Computed values

crystal & case & functional & remark & result \\
\hline
m-ZrO2(-111) hydroxylated with 4.5 bridging OH nm⁻² & reaction O-H* + Ru(acac)3 → O-Ru(acac)2* + Hacac (Ru(acac)3 = tris(acetylacetonato)ruthenium), 1.33 nm² of surface per supercell & optB88-vdW//r2SCAN+rVV10 & r2SCAN+rVV10 missed its lab check on barriers; crowded by its periodic images & ETS relative to the separated reactants -0.62 eV \\
bare TiN(100) & reaction MoCl5 → MoCl4* + Cl* at a full inhibitor layer of 1,3-diisopropylimidazol-2-ylidene (bound by IiPr → C9H15N2* + ½ H2; 1.7 per nm²), 1.78 nm² cell, gas at 10 Pa & transition-state theory on rev-vdW-DF2//r2SCAN+rVV10 & not checked against measurements; its electronic state is in doubt; no saddle was found; the products lie above the transition state; with estimated vibrations & log10(forward TOF / s⁻¹) at 400 °C, without the back reaction 4.1 \\
bare Mo(110) & MoCl5 adsorbed on a full inhibitor layer of (dimethylamino)dimethyl(octyl)silane (bound by SiMe2(nOct)(NMe2) → SiC12H28N* + ½ H2; 2.6 per nm²), less one molecule per cell,, 1.54 nm² cell & r2SCAN+rVV10 & the inhibitors move aside, over an unknown barrier & shortest Mo–Mo distance between the molecule and the surface 2.57 Å; precursor Mo height above the top non-hydrogen atom of the undisturbed layer -6.9 Å; net Bader charge of the adsorbed molecule -2.38 e \\
bare Ru(0001) & reaction SiC4H10* + SiC4H9* + H* → Si2C4H11* + C4H9* at a full inhibitor layer of butylsilane (bound by SiH3(nBu) → SiC4H10* + H2; 6.3 per nm²), 1.57 nm² cell & transition-state theory on rev-vdW-DF2//r2SCAN+rVV10 & r2SCAN+rVV10 missed its lab check on layers' densities and losses; with estimated vibrations & Arrhenius Ea of the forward reaction at 250 °C 2.29 eV; log10 of the forward reaction rate constant in s⁻¹, T = 250 °C -8.7; log10(forward TOF / s⁻¹) at 250 °C, without the back reaction -8.7 \\